Computed values

Task: estimate the r2SCAN meta-GGA result for V3NiO4F4 (space group Ama2).
Answer: largest single-site spin moment (m_max) 1.830 Bohr magnetons

Q: What does r2SCAN meta-GGA give for CoLa3O8Ti (space group No. 63)?
A: The largest single-site spin moment (m_max) is 2.930 Bohr magnetons.

Task: estimate the DFT (PBE) result for N2NbTa (space group No. 187) (under biaxial strain of +2% in the (0001) plane).
Answer: lattice parameter along the a axis 3.032 Å, c lattice constant 5.534 Å, D_calc 11.37 g/cm3, mean NN distance 2.230 Å, distance from tantalum to the closest atom in its first coordination shell 2.228 Å and maximum distance from Ta to its first-shell neighbors 2.228 Å

Task: estimate the HSE06 hybrid DFT result for Li6S8SnW (space group No. 111) (lattice fixed to that of Li6GeWS8) (remark: doubtful: the step to a band edge, which was taken from another method's bands, may not hold here).
Answer: calculated band-gap energy 0.69 eV

Q: What does PBE+D3(BJ) give for SSeZn2 (space group No. 156) (under biaxial strain of -0.5% in the (0001) plane)?
A: The average electron effective mass is 0.15 m_e.

Task: estimate the PET-OMAD-S (machine-learned potential) result for Ga2P2Sr (space group No. 194).
Answer: atomic volume 21.8 Å³/atom

Q: What does PET-MAD-S 1.6 (machine-learned potential) give for Zr3Mo3C2N4 (space group P-3m1)?
A: The bulk modulus B is 253 GPa.

Task: estimate the PET-OMat-S (machine-learned potential) result for Cr2AlNbS6 (space group R3).
Answer: bulk modulus B 73 GPa

Q: What does DFT (PBEsol) give for ZnHfSb2 (space group R3m)?
A: The atomic volume is 30.8 Å³/atom.

Q: What does r2SCAN meta-GGA give for MoO6W (space group No. 123) (pressurized to 8 GPa)?
A: The (V − V0)/V0 is -3.037 %.

Q: What does DFT-LDA give for AsGaInN (space group No. 156) (remark: without LO-TO splitting)?
A: The ω_max(Γ) is 553 cm^-1.

Task: estimate the RPBE result for Al2GaO6Y (space group No. 6) (remark: doubtful: it includes the strain energy of another functional's geometry).
Answer: heat of formation -2.50 eV/atom